Q: What does r²SCAN + spin-orbit coupling give for TiFe6Ga (P4/mmm, #123)?
A: The Ti orbital magnetic moment (spin quantization axis along c) is -0.016 Bohr magnetons, the Ga orbital magnetic moment (spin quantization axis along c) is -0.002 Bohr magnetons, the Ti orbital moment for magnetization along the a axis is -0.023 Bohr magnetons and the Ga orbital moment for magnetization along the a axis is -0.001 Bohr magnetons.

Q: What does r²SCAN + spin-orbit coupling give for Fe2Co2NiIrAl2 (P-4m2)?
A: The orbital magnetic moment of iridium with spins along [110] is 0.058 Bohr magnetons and the orbital magnetic moment of aluminum with spins along [110] is -0.002 Bohr magnetons.

Q: What does r²SCAN + spin-orbit coupling give for Ti2FeAl (P4/mmm, #123)?
A: The Ti orbital magnetic moment (spin quantization axis along c) is -0.012 Bohr magnetons, the Fe orbital magnetic moment (spin quantization axis along c) is 0.029 Bohr magnetons, the Ti orbital moment for magnetization along the a axis is -0.014 Bohr magnetons and the Fe orbital moment for magnetization along the a axis is 0.030 Bohr magnetons.

Task: estimate the r²SCAN + spin-orbit coupling result for MnNiP2 (Pmc21).
Answer: Mn orbital moment for magnetization along the a axis 0.008 Bohr magnetons and Mn orbital moment for magnetization along the b axis 0.009 Bohr magnetons

Task: estimate the r²SCAN + spin-orbit coupling result for MnFe (P4/nmm).
Answer: Mn orbital magnetic moment (spin quantization axis along c) 0.003 Bohr magnetons, Fe orbital magnetic moment (spin quantization axis along c) 0.047 Bohr magnetons, Mn orbital moment for magnetization along the a axis 0.005 Bohr magnetons and Fe orbital moment for magnetization along the a axis 0.046 Bohr magnetons

Q: What does r²SCAN + spin-orbit coupling give for V3Mn2Ru (P4/mmm, #123)?
A: The Mn orbital magnetic moment (spin quantization axis along c) is 0.012 Bohr magnetons, the Ru orbital magnetic moment (spin quantization axis along c) is 0.032 Bohr magnetons, the Mn orbital moment for magnetization along the a axis is 0.011 Bohr magnetons and the Ru orbital moment for magnetization along the a axis is 0.030 Bohr magnetons.

Q: What does r²SCAN + spin-orbit coupling give for Hf2ZrFe9 (R-3m, #166)?
A: The Hf orbital magnetic moment (spin quantization axis along c) is -0.052 Bohr magnetons, the Zr orbital magnetic moment (spin quantization axis along c) is -0.018 Bohr magnetons, the Hf orbital moment for magnetization along the a axis is -0.046 Bohr magnetons and the Zr orbital moment for magnetization along the a axis is -0.022 Bohr magnetons.

Q: What does r²SCAN + spin-orbit coupling give for ScCo2Al (Fm-3m, #225)?
A: The Co orbital magnetic moment (spin quantization axis along c) is 0.026 Bohr magnetons and the Co orbital moment for magnetization along the a axis is 0.032 Bohr magnetons.

Q: What does r²SCAN + spin-orbit coupling give for CsVP2O7 (P21/c, #14)?
A: The V orbital moment for magnetization along [0.39 0 1] is -0.042 Bohr magnetons.

Task: estimate the r²SCAN + spin-orbit coupling result for CuFeS4 (P2/m, #10).
Answer: Cu orbital moment for magnetization along [1 0 −0.23] 0.004 Bohr magnetons, Fe orbital moment for magnetization along [1 0 −0.23] 0.013 Bohr magnetons, Cu orbital moment for magnetization along the b axis 0.007 Bohr magnetons and Fe orbital moment for magnetization along the b axis 0.005 Bohr magnetons

Q: What does r²SCAN + spin-orbit coupling give for VPd15Bi4 (P4/mmm)?
A: The V orbital magnetic moment (spin quantization axis along c) is 0.019 Bohr magnetons and the orbital magnetic moment of vanadium with spins along [110] is 0.040 Bohr magnetons.

Q: What does r²SCAN + spin-orbit coupling give for CaMnCuAs2 (I-4m2)?
A: The Mn orbital magnetic moment (spin quantization axis along c) is 0.016 Bohr magnetons, the Mn orbital moment for magnetization along the a axis is 0.017 Bohr magnetons and the As orbital moment for magnetization along the a axis is 0.004 Bohr magnetons.

Task: estimate the r²SCAN + spin-orbit coupling result for FeNi3Al (C2/m).
Answer: Fe orbital moment for magnetization along [0.12 0 1] 0.053 Bohr magnetons and orbital magnetic moment of iron with spins along [4 0 −1] 0.050 Bohr magnetons

Task: estimate the r²SCAN + spin-orbit coupling result for Fe2Ge (I4/mmm).
Answer: Fe orbital magnetic moment (spin quantization axis along c) 0.057 Bohr magnetons and Fe orbital moment for magnetization along the a axis 0.055 Bohr magnetons

Task: estimate the r²SCAN + spin-orbit coupling result for Hf4VSn3 (I4/mcm, #140).
Answer: V orbital magnetic moment (spin quantization axis along c) -0.140 Bohr magnetons

Q: What does r²SCAN + spin-orbit coupling give for Pd9Pt2Ag (P4/mmm, #123)?
A: The Pt orbital magnetic moment (spin quantization axis along c) is 0.160 Bohr magnetons and the Pt orbital moment for magnetization along the a axis is 0.181 Bohr magnetons.

Q: What does r²SCAN + spin-orbit coupling give for MnNiRhSn (I-4m2, #119)?
A: The Mn orbital magnetic moment (spin quantization axis along c) is 0.023 Bohr magnetons, the Rh orbital magnetic moment (spin quantization axis along c) is 0.022 Bohr magnetons, the Mn orbital moment for magnetization along the a axis is 0.019 Bohr magnetons and the Rh orbital moment for magnetization along the a axis is 0.012 Bohr magnetons.

Q: What does r²SCAN + spin-orbit coupling give for Sc3MnC4 (Immm, #71)?
A: The Mn orbital moment for magnetization along the a axis is 0.000 Bohr magnetons and the Mn orbital moment for magnetization along [0 0.04 1] is 0.011 Bohr magnetons.

Task: estimate the r²SCAN + spin-orbit coupling result for Co2Ni3Rh2 (C2/m, #12).
Answer: Co orbital moment for magnetization along [0.42 0 1] 0.091 Bohr magnetons, Rh orbital moment for magnetization along [0.42 0 1] 0.050 Bohr magnetons and Rh orbital moment for magnetization along the b axis 0.051 Bohr magnetons

Task: estimate the r²SCAN + spin-orbit coupling result for CrPd14Bi (P4/mmm).
Answer: Cr orbital magnetic moment (spin quantization axis along c) 0.024 Bohr magnetons and Cr orbital moment for magnetization along the a axis 0.034 Bohr magnetons

Task: estimate the r²SCAN + spin-orbit coupling result for MgMn2AlGe2 (P4mm, #99).
Answer: Mn orbital magnetic moment (spin quantization axis along c) 0.014 Bohr magnetons and Mn orbital moment for magnetization along the a axis 0.019 Bohr magnetons

Task: estimate the r²SCAN + spin-orbit coupling result for Fe2B (Fddd).
Answer: B orbital moment for magnetization along the b axis -0.003 Bohr magnetons and B orbital moment for magnetization along the a axis -0.002 Bohr magnetons

Q: What does r²SCAN + spin-orbit coupling give for MnSe2 (R-3m, #166)?
A: The Mn orbital magnetic moment (spin quantization axis along c) is 0.029 Bohr magnetons, the Se orbital magnetic moment (spin quantization axis along c) is 0.018 Bohr magnetons, the Mn orbital moment for magnetization along the b axis is 0.026 Bohr magnetons and the Se orbital moment for magnetization along the b axis is 0.017 Bohr magnetons.

Task: estimate the r²SCAN + spin-orbit coupling result for Fe2Ni8Cu (C2/m, #12).
Answer: Fe orbital moment for magnetization along the b axis 0.053 Bohr magnetons, orbital magnetic moment of iron with spins along [3 0 −1] 0.055 Bohr magnetons and orbital magnetic moment of copper with spins along [3 0 −1] 0.007 Bohr magnetons